1. gaseous TiH2F⁻, anion of: fluorodihydridotitanium: ωB97M-V//ωB97X-D3(BJ) ground-state spin multiplicity 3
2. α-cristobalite SiO$_2$(101) with single silanols (one OH per surface Si) at 4.9 per nm², reaction O-Hf(NEtMe)3* + HCOOH → O-Hf(NEtMe)2(O2CH)* + HNEtMe (co-reactant's ligand exchange; following O-H* + Hf(NEtMe)4 → O-Hf(NEtMe)3* + HNEtMe; the grafted Hf is bonded to one O and one OH of the surface), periodic surface cell, 1.63 nm²: rev-vdW-DF2//r2SCAN+rVV10 (remark: r2SCAN+rVV10 missed its lab check on barriers; a higher saddle may lie on the way; a lower path may exist; other bonds change too; the saddle may be that of another motion) reverse barrier (from the adsorbed products) 1.42 eV
3. bare Mo(110), reaction MoO2Cl2 → MoOCl2* + O* at a full inhibitor layer of butanal (bound by butanal → C4H7O* + ½ H2; 5.9 per nm²), less one molecule per cell,, 1.54 nm² cell: r2SCAN+rVV10 (remark: not checked against measurements; the inhibitors move aside, over an unknown barrier) reaction energy (from the separated reactants to the adsorbed products) -3.26 eV
4. hydrogen interstitial in a-Ga$_2$O$_3$, N = 180 atoms, sample 2: DFT (r2SCAN) (remark: a learned potential made the glass; not checked against measurements) mean energy over all O sites, relative to the most stable form found (charge +1) 0.80 eV, standard deviation of the energy over all O sites (charge +1) 0.36 eV
5. a-HfO$_2$ (6.7 OH/nm²), reaction O-H* + HfCp(NMe2)3 → O-Hf(C5H5)(NMe2)2* + HNMe2 (HfCp(NMe2)3 = (cyclopentadienyl)tris(dimethylamido)hafnium) at a full inhibitor layer of butyltrihydroxysilane (bound by Si(nBu)(OH)3 + OH* → SiC4H11O3* + H2O; 4.2 per nm²), less one molecule per cell,, simulation cell cross-section 1.19 nm²: rev-vdW-DF2//r2SCAN+rVV10 (remark: not checked against measurements; a lower path may exist; from a constrained structure, not a true saddle; one patch of a glass that a learned potential made; the reference layer relaxed to a lower form) transition-state energy (relative to the separated reactants) 3.87 eV, activation barrier (from the adsorbed state) 4.64 eV, shift of the transition-state energy by the inhibitor (inhibited less uninhibited surface, each at its best site) 5.27 eV
6. fluorinated α-phase Al$_2$O$_3$(0001) with 15.3 F per square nanometre, reaction Al* + 3 F* + Hhfac(g) → Al vacancy + AlF2(hfac)(g) + HF(g) at a top Al atom (originally bonded to 3 O and 3 F), 1.37 nm^2 surface supercell: RPBE//r2SCAN+rVV10 (remark: r2SCAN+rVV10 missed its lab check on which materials etch) overall reaction energy per atom removed 1.80 eV
7. the gas-phase dissociative ionization e⁻ + Mg(vinyl)Cl → Mg(vinyl)⁺ + Cl + 2 e⁻: r2SCAN-D4//ωB97X-D3(BJ) (remark: not checked against measurements) thermochemical threshold energy at 0 K 11.61 eV
8. amorphous TiO2 with 4.1 OH per nm², reaction O-H* + Ti(NMe2)4 → O-Ti(NMe2)3* + HNMe2 (Ti(NMe2)4 = tetrakis(dimethylamido)titanium) at a full inhibitor layer of bis(dimethylamino)dimethylsilane (bound by SiMe2(NMe2)2 + H* → SiC4H12N* + C2H7N; 2.0 per nm²), 1.46 nm² cell, gas at 10 Pa: transition-state theory on r2SCAN+rVV10 (remark: not checked against measurements; one patch of a glass that a learned potential made; with estimated vibrations) Arrhenius activation energy of the reaction from the adsorbed state (250 °C) 0.48 eV, log10 of the prefactor of the reaction from the adsorbed state in s⁻¹ (250 °C) 8.9, log10 of the rate constant of the reaction from the adsorbed state in s⁻¹ (250 °C) 4.3, log10 of the reverse rate constant in s⁻¹ (250 °C) 9.8, log10 of the reaction probability per collision (250 °C) -7.2